DFT results

HSE06@PBE predicts that β-Y2Si2O7 has a theoretical energy gap of 6.69 eV.